DFT results

HSE06 hybrid DFT predicts that a (110) slab of Nb-V-Mn compound NbVMn2 (approx. thickness 10 Å, Re instead of the outermost Mn) has a density of states within about 0.2 eV of the Fermi level of 0.459 states/eV per atom.
HSE06 hybrid DFT predicts that Va_Zn⁰ (next to 1 Y, 6 Zn and 7 Zr) in Y-Zr-Zn compound YZr5Zn6 (Immm) (24-atom host supercell) has a density of states within about 0.4 eV of the Fermi level of 0.603 states/eV per atom.
DFT (PBEsol) gives barium iron tin oxide (Ba3Fe2SnO9) (P4/mmm) a density of states within about 0.4 eV of the Fermi level of 0.218 states/eV per atom, a spin polarisation near the Fermi level of -20.73 % and a largest spin moment on one atom of 2.868 μB.
r²SCAN+D4 gives a neutral As vacancy (next to 6 Ca and 3 Cu) in CaCuAs (P31m) (27-atom cell) a calculated widest gap near the Fermi level of 0.300 eV and a calculated gap between filled and empty levels of 0.000 eV.
HSE06 hybrid DFT gives the (10-10) face of Ti-Co-Al compound TiCoAl (P6_3/mmc) (thickness t = 10.8 Å) a density of states within about 0.2 eV of the Fermi level of 0.276 states/eV per atom.
HSE06 hybrid DFT gives the (100) face of scheelite-type RuKO4 (thickness t = 8.5 Å) (remark: doubtful: the result may owe much to the strain of another method's geometry) a largest spin moment on one atom of 0.628 μB.
HSE12s predicts that the (010) face of GaIn2P2Sb (Cm) (thickness t = 6.3 Å) (remark: doubtful: it includes the strain energy of another functional's geometry) has a surface energy of 0.6 J/m2.
SevenNet-0 (machine-learned potential) predicts that the (100) face of molybdenum aluminum antimonide (MoAlSb) (I4mm) (thickness t = 3.4 Å) has a surface energy of 1.1 J/m2.